amorphous In-Zn-O with In:Zn = 1:1, In atom (bonded to 6 O; 3.75 Å from the defect) at interstitial H (charge +1; as a hydroxyl; nearest metals In at 2.3 Å, Zn at 2.5 Å, In at 2.6 Å, In at 2.6 Å and In at 2.9 Å); r2SCAN meta-GGA (remark: not checked against measurements; a learned potential made the glass; without the cell's charged background, about 0.2 eV higher per unit of positive charge; with the core hole its sign may differ); initial-state In 1s binding-energy shift (relative to its element's mean in the defect-free film) -0.48 eV; initial-state In 1s binding-energy shift (relative to the same atom without the defect) 0.01 eV
Si substituting for C close to the interface of SiO₂ with the polar 4H-SiC surfaces, site bound to 4 Si in 4H-SiC, 1.1 Å from interface 1, where its (0001) silicon face meets SiO₂; HSE06 hybrid DFT (remark: one site in one model; shallow levels aren't counted); stable charge with the Fermi level at the VBM of 4H-SiC 1 e; stable charge with the Fermi level at the CBM of 4H-SiC 0.00 e
Re on W's site beside O on Se's site in free-standing monolayer 2H-WSe2; rev-vdW-DF2 (remark: not checked against measurements); formation energy when neutral (from hcp Re, O2 gas, bcc W and solid Se) -0.11 eV
Si(100)-(2×1):H,NH₂ (one of each per dimer, NH₂ at the same end of every dimer in a row), band of the bend of SiH bonded to three Si (8 modes per cell), cell area 1.2 nm²; r²SCAN+rVV10; harmonic wavenumber (intensity-weighted mean) 616 cm-1; harmonic wavenumber with D in place of H 456 cm-1
amorphous Ta2O5 with 4.7 OH per nm², MoCl5 adsorbed on a full inhibitor layer of butylphosphonic acid (bound by BuPO3H2 + OH* → PC4H10O3* + H2O; 4.7 per nm²), 1.27 nm² cell; HSE06-D3(BJ)//r²SCAN+rVV10 (remark: not checked against measurements; one patch of a glass that a learned potential made; the slab has a lower form); molecular adsorption energy (negative if bound) -0.71 eV
H-transfer step from adsorbed CH₂CHC(O)CHCHCCH to the Mo(110) surface, CH₂CHC(O)CHCHCCH* → CHCHC(O)CHCHCCH* + H*; rev-vdW-DF2 (remark: this method missed its lab check); activation barrier from the adsorbed reactant 0.56 eV; energy of the transition state relative to the gas-phase reactant -6.72 eV
free pair of neutral strontium and xenon atoms, for the lowest-energy unrestricted determinant found; scalar-relativistic r²SCAN; net number of unpaired spins (0.35 Å apart) 4; net number of unpaired spins (0.4 Å apart) 2; net number of unpaired spins (0.45 Å apart) 0.00; net number of unpaired spins (0.5 Å apart) 4; net number of unpaired spins (0.6 Å apart) 0.00; net number of unpaired spins (0.7 Å apart) 0.00
amorphous form of Ga₂O₃, O atom (bonded to 3 Ga; 2.76 Å from the defect) at an O vacancy holding one H (charge +1; as H on metal; the missing O was bonded to 4 Ga; nearest metals Ga at 1.8 Å, Ga at 2.1 Å, Ga at 2.2 Å, Ga at 2.3 Å and Ga at 3.4 Å); LAK on r²SCAN geometries (remark: such values missed their lab check; a learned potential made the glass); quadrupole coupling C_Q of ¹⁷O 3.67 MHz
Ge-Si bond breaking by HF₂⁻(aq) in SiGe modeled as a GeF₃-SiH₃ cluster, 3 additional explicit H₂O, etchant at 1 mol L⁻¹, associative reaction path; PBE0-D3(BJ)/SMD//B3LYP-D4 (remark: this method missed its lab check; the change with temperature is unreliable; ωB97M-V's barriers for Ge and SiGe are far above those from measured etch rates); log10 of the Eyring rate per bond in s⁻¹ (80 °C, 1 mol/L of etchant) -8.4
methylated amorphous SiO2 (a model of SiOCH), with 2.8 Si-CH3 and 1.4 OH per nm², carrying the product of O-H* + Ru(dmbd)(CO)3 → O-Ru(CO)3(dmbd·H)*, H2 adsorbed, 1.45 nm² cell, gas at 10 Pa; transition-state theory on rev-vdW-DF2//r²SCAN+rVV10 (remark: not checked against measurements; one patch of a glass that a learned potential made; the slab may have a lower form); log10 of the equilibrium fractional coverage by the intact molecule, ignoring reactions (250 °C) -7.5
gas-phase dissociation SiCl2(NEt2) → SiCl(NEt2) + Cl; r²SCAN-D4//ωB97X-D3(BJ) (remark: not checked against measurements); bond dissociation energy at 0 K 2.97 eV
InGaZnO₄ in a low-density amorphous state at 5.53 g/cm³, O atom (bonded to 2 In, 1 Ga and 1 Zn at 1.98 to 2.29 Å), quenched structure 1, no defects; r2SCAN meta-GGA (remark: such values missed their lab check; a learned potential made the glass); quadrupole coupling C_Q of ¹⁷O -2.48 MHz; field-gradient asymmetry η 0.69